Computed values

We ran TASK on a Ga vacancy near the interface of Al2O3 on In0.5Ga0.5As(110) (5.0 Å into the In0.5Ga0.5As from interface 1, the upper (110) face of In0.5Ga0.5As against Al2O3, at a site bonded to 4 As) (remark: one site in one model; a metastable level in HSE06; the defect moves or rebonds away from this site; not converged with the cell's size; the same calculation in HSE06 missed its lab check) and found that its Et − Ev (+1/0), In₀.₅Ga₀.₅As is 0.53 eV and its Et − Ev (0/-1), In₀.₅Ga₀.₅As is 0.34 eV.

When V_As near the interface of coherently strained In₀.₅Ga₀.₅As on InP(001) (in the In₀.₅Ga₀.₅As, 0.8 Å away from interface 1) is calculated with r2SCAN (remark: one site in one model; one charge is only metastable; the same calculation in HSE06 missed its lab check), the Et − Ev (-1/-2), In₀.₅Ga₀.₅As is 0.83 eV and the Et − Ev (-2/-3), In₀.₅Ga₀.₅As is 0.96 eV.